DFT results

Task: estimate the rev-vdW-DF2 result for Ir_6 supported on CH3-passivated Si(111), every top-layer Si atom capped by a single CH3 (best structure from the search, no reaction with the substrate) (remark: the same calculation in r2SCAN+rVV10 missed its lab check; may include a change of the surface itself; an atom lies within the surface; includes the cost of raising sunken adatoms to the surface; a larger cell may hold a lower, longer shape; rests on an intact structure that is metastable against reacting with the surface).
Answer: −E_form per atom of the adsorbed cluster, relative to isolated adatoms (positive = stable) -1.27 eV

Q: What does r2SCAN+rVV10 give for Sb_2 on Ru(0001) with every fcc hollow filled by H (best structure from the search, no reaction with the substrate) (remark: this method missed its lab check; includes the adatoms' reaction with the surface's H)?
A: The −E_form per atom of the adsorbed cluster, relative to isolated adatoms (positive = stable) is -0.03 eV and the energy cost of splitting off one atom as an isolated adatom is -0.06 eV.

Task: estimate the rev-vdW-DF2 result for W_2 on OH-covered monoclinic HfO2(-111) (terminal OH: 2.3 nm⁻², bridging OH: 2.3 nm⁻²) (best structure from the search, no reaction with the substrate) (remark: the same calculation in r2SCAN+rVV10 missed its lab check; rests on an intact structure that is metastable against reacting with the surface).
Answer: −E_form per atom of the adsorbed cluster, relative to isolated adatoms (positive = stable) 1.48 eV, energy cost of splitting off one atom as an isolated adatom 2.96 eV, energy per metal atom referenced to the bulk phase of the metal 4.57 eV and mean adsorption energy per atom relative to free atoms (positive = exothermic) 4.17 eV

Q: What does r2SCAN+rVV10 give for a 2-atom Mo cluster on bare monoclinic ZrO2(-111) (lowest form found, unreacted with the surface) (remark: this method missed its lab check; rests on an intact structure that is metastable against reacting with the surface)?
A: The −E_form per atom of the adsorbed cluster, relative to isolated adatoms (positive = stable) is 1.40 eV and the energy cost of splitting off one atom as an isolated adatom is 2.80 eV.

Q: What does PBEsol give for a 3-atom Au cluster on monolayer MoSe2 (lowest form found, unreacted with the surface) (remark: the same calculation in r2SCAN+rVV10 missed its lab check)?
A: The −E_form per atom of the adsorbed cluster, relative to isolated adatoms (positive = stable) is 0.96 eV, the energy cost of splitting off one atom as an isolated adatom is 1.14 eV, the energy per metal atom referenced to the bulk phase of the metal is 1.67 eV and the mean adsorption energy per atom relative to free atoms (positive = exothermic) is 2.06 eV.

Task: estimate the rev-vdW-DF2 result for the Ir2 cluster on a (0001)-oriented α-Al2O3 substrate fluorinated to a surface density of 15.3 bridging F/nm² (best structure from the search, no reaction with the substrate) (remark: the same calculation in r2SCAN+rVV10 missed its lab check).
Answer: −E_form per atom of the adsorbed cluster, relative to isolated adatoms (positive = stable) 2.42 eV, energy cost of splitting off one atom as an isolated adatom 4.84 eV, energy per metal atom referenced to the bulk phase of the metal 5.12 eV and mean adsorption energy per atom relative to free atoms (positive = exothermic) 2.59 eV

Task: estimate the rev-vdW-DF2 result for an adsorbed tungsten cluster of 3 atoms on clean InP(110) (energetically lowest form found, including reactive binding to the surface) (remark: the same calculation in r2SCAN+rVV10 missed its lab check; an atom lies within the surface; may include a change of the surface itself; the lowest form lies wholly beneath the top layer; it reacts with the surface, and a lower structure may well be missing).
Answer: −E_form per atom of the adsorbed cluster, relative to isolated adatoms (positive = stable) 0.93 eV

Task: estimate the rev-vdW-DF2 result for a 5-atom Co cluster on monolayer MoTe2 (lowest form found, unreacted with the surface) (remark: the same calculation in r2SCAN+rVV10 missed its lab check; an atom lies within the surface; includes the cost of raising sunken adatoms to the surface; rests on an intact structure that is metastable against reacting with the surface).
Answer: −E_form per atom of the adsorbed cluster, relative to isolated adatoms (positive = stable) -0.61 eV

Q: What does RPBE give for a supported 3-atom Ir cluster on adsorbate-free C54-TiSi2(001) (energetically lowest form found, including reactive binding to the surface) (remark: the same calculation in r2SCAN+rVV10 missed its lab check; may include a change of the surface itself; it reacts with the surface, and a lower structure may well be missing; the thin slab distorts; the surface is metastable, as it has a lower form)?
A: The −E_form per atom of the adsorbed cluster, relative to isolated adatoms (positive = stable) is -0.35 eV and the energy per metal atom referenced to the bulk phase of the metal is -1.22 eV.

Q: What does PBEsol give for a 3-atom Co cluster on bare rutile TiO2(110) (lowest form found, unreacted with the surface) (remark: the same calculation in r2SCAN+rVV10 missed its lab check; an atom lies within the surface; the lowest form lies wholly beneath the top layer; depends on the slab's thickness)?
A: The −E_form per atom of the adsorbed cluster, relative to isolated adatoms (positive = stable) is -0.19 eV, the energy cost of splitting off one atom as an isolated adatom is -0.32 eV, the energy per metal atom referenced to the bulk phase of the metal is 1.94 eV and the mean adsorption energy per atom relative to free atoms (positive = exothermic) is 3.88 eV.

Q: What does rev-vdW-DF2 give for Co_5 cluster on α-cristobalite SiO2(101) functionalized with Cl at 4.9 per nm² (best structure from the search, no reaction with the substrate) (remark: the same calculation in r2SCAN+rVV10 missed its lab check; an atom lies within the surface; includes the cost of raising sunken adatoms to the surface; rests on an intact structure that is metastable against reacting with the surface; a cluster changed between flat and heaped in this method; the flat form may be barely stable, or a saddle; the heaped form may be barely stable, or a saddle)?
A: The −E_form per atom of the adsorbed cluster, relative to isolated adatoms (positive = stable) is 1.56 eV.

Task: estimate the HSE06+D3(BJ)//r2SCAN+rVV10 result for an adsorbed magnesium cluster of 4 atoms on clean GaAs(110) (best structure from the search, no reaction with the substrate) (remark: the same calculation in r2SCAN+rVV10 missed its lab check; a larger cell may hold a lower, longer shape; the flat form isn't level).
Answer: −E_form per atom of the adsorbed cluster, relative to isolated adatoms (positive = stable) 0.01 eV, mean adsorption energy per atom relative to free atoms (positive = exothermic) 1.62 eV and ΔE of fission into supported clusters of size 2 and 2 0.61 eV

Q: What does r2SCAN+rVV10 give for an adsorbed iron cluster of 4 atoms on clean MgO(100) (best structure from the search, no reaction with the substrate) (remark: this method missed its lab check; a larger cell may hold a lower, longer shape)?
A: The −E_form per atom of the adsorbed cluster, relative to isolated adatoms (positive = stable) is 0.85 eV, the energy cost of splitting off one atom as an isolated adatom is 1.80 eV, the energy per metal atom referenced to the bulk phase of the metal is 2.32 eV, the mean adsorption energy per atom relative to free atoms (positive = exothermic) is 2.56 eV and the ΔE of fission into supported clusters of size 2 and 2 is 2.42 eV.

Task: estimate the HSE06+D3(BJ)//r2SCAN+rVV10 result for monolayer WS2 with an adsorbed Ti_2 cluster (best structure from the search, no reaction with the substrate) (remark: the same calculation in r2SCAN+rVV10 missed its lab check; the intact adatom is only metastable; rests on an intact structure that is metastable against reacting with the surface).
Answer: −E_form per atom of the adsorbed cluster, relative to isolated adatoms (positive = stable) 0.54 eV and energy cost of splitting off one atom as an isolated adatom 1.07 eV

Task: estimate the rev-vdW-DF2 result for Pd3 cluster on freestanding monolayer MoS2 with one in 16 top S atoms missing (best structure from the search, no reaction with the substrate) (remark: the same calculation in r2SCAN+rVV10 missed its lab check; each separated part has a vacancy of its own; the flat form isn't level).
Answer: −E_form per atom of the adsorbed cluster, relative to isolated adatoms (positive = stable) -1.11 eV and energy cost of splitting off one atom as an isolated adatom -1.56 eV

Task: estimate the r2SCAN+rVV10 result for cluster of 6 Re atoms on Co(0001) (best structure from the search, no reaction with the substrate) (remark: this method missed its lab check; a larger cell may hold a lower, longer shape).
Answer: −E_form per atom of the adsorbed cluster, relative to isolated adatoms (positive = stable) 1.80 eV, energy per metal atom referenced to the bulk phase of the metal 1.85 eV, mean adsorption energy per atom relative to free atoms (positive = exothermic) 6.11 eV, ΔE of fission into supported clusters of size 4 and 2 2.70 eV and ΔE of fission into supported clusters of size 3 and 3 3.06 eV

Task: estimate the r2SCAN+rVV10 result for 5-atom In cluster on the clean buckled-dimer Ge(100)-p(2×2) surface (best structure from the search, no reaction with the substrate) (remark: this method missed its lab check; the flat form isn't level).
Answer: −E_form per atom of the adsorbed cluster, relative to isolated adatoms (positive = stable) 0.36 eV, mean adsorption energy per atom relative to free atoms (positive = exothermic) 2.89 eV and ΔE of fission into supported clusters of size 3 and 2 0.06 eV

Q: What does rev-vdW-DF2 give for Zn_6 cluster on graphene (best structure from the search, no reaction with the substrate) (remark: the same calculation in r2SCAN+rVV10 missed its lab check; a larger cell may hold a lower, longer shape)?
A: The −E_form per atom of the adsorbed cluster, relative to isolated adatoms (positive = stable) is 0.14 eV, the energy cost of splitting off one atom as an isolated adatom is 0.15 eV, the energy per metal atom referenced to the bulk phase of the metal is 0.84 eV, the mean adsorption energy per atom relative to free atoms (positive = exothermic) is 0.27 eV, the ΔE of fission into supported clusters of size 4 and 2 is 0.26 eV and the ΔE of fission into supported clusters of size 3 and 3 is 0.48 eV.

Task: estimate the HSE06+D3(BJ)//r2SCAN+rVV10 result for a cluster of 2 rhodium atoms on bare Si0.5Ge0.5(100) p(2×2) with buckled (asymmetric) dimers (energetically lowest form found, including reactive binding to the surface) (remark: the same calculation in r2SCAN+rVV10 missed its lab check; an atom lies within the surface; the lowest form lies wholly beneath the top layer; it reacts with the surface, and a lower structure may well be missing).
Answer: −E_form per atom of the adsorbed cluster, relative to isolated adatoms (positive = stable) 0.43 eV

Q: What does PBEsol give for Sb4 adsorbed on single-layer 1T-PtSe2 (best structure from the search, no reaction with the substrate) (remark: the same calculation in r2SCAN+rVV10 missed its lab check; the intact adatom is only metastable)?
A: The −E_form per atom of the adsorbed cluster, relative to isolated adatoms (positive = stable) is 1.80 eV and the energy cost of splitting off one atom as an isolated adatom is 2.83 eV.

Q: What does RPBE give for cluster of 6 Zn atoms on Cu(100) (best structure from the search, no reaction with the substrate) (remark: the same calculation in r2SCAN+rVV10 missed its lab check; a larger cell may hold a lower, longer shape)?
A: The −E_form per atom of the adsorbed cluster, relative to isolated adatoms (positive = stable) is 0.07 eV, the energy cost of splitting off one atom as an isolated adatom is 0.06 eV, the energy per metal atom referenced to the bulk phase of the metal is -0.17 eV, the mean adsorption energy per atom relative to free atoms (positive = exothermic) is 0.91 eV, the ΔE of fission into supported clusters of size 4 and 2 is 0.10 eV and the ΔE of fission into supported clusters of size 3 and 3 is 0.07 eV.

Task: estimate the r2SCAN+rVV10 result for an adsorbed manganese cluster of 2 atoms on clean ZrN(100) (best structure from the search, no reaction with the substrate) (remark: this method missed its lab check).
Answer: −E_form per atom of the adsorbed cluster, relative to isolated adatoms (positive = stable) 0.28 eV, energy cost of splitting off one atom as an isolated adatom 0.55 eV and mean adsorption energy per atom relative to free atoms (positive = exothermic) 2.40 eV

Q: What does RPBE give for an adsorbed nickel cluster of 2 atoms on clean RuO2(110) (best structure from the search, no reaction with the substrate) (remark: the same calculation in r2SCAN+rVV10 missed its lab check; rests on an intact structure that is metastable against reacting with the surface; the slab's magnetism may be an artefact)?
A: The −E_form per atom of the adsorbed cluster, relative to isolated adatoms (positive = stable) is 0.19 eV, the energy cost of splitting off one atom as an isolated adatom is 0.39 eV, the energy per metal atom referenced to the bulk phase of the metal is 1.31 eV and the mean adsorption energy per atom relative to free atoms (positive = exothermic) is 2.82 eV.

Task: estimate the r2SCAN+rVV10 result for an adsorbed tungsten cluster of 6 atoms on clean GaN(10-10) (best structure from the search, no reaction with the substrate) (remark: this method missed its lab check; the intact adatom is only metastable; a larger cell may hold a lower, longer shape; the flat form isn't level).
Answer: −E_form per atom of the adsorbed cluster, relative to isolated adatoms (positive = stable) 1.64 eV